When La9YIn2 (space group P4/mmm, #123) is calculated with r2SCAN meta-GGA, the slope of ln(magnetic moment) vs. ln(volume) is 4.00 and the bulk modulus is 31.7 GPa. When cubic molybdic oxide is calculated with r2SCAN meta-GGA, the energy offset between the first and second valence bands is 0.00 eV.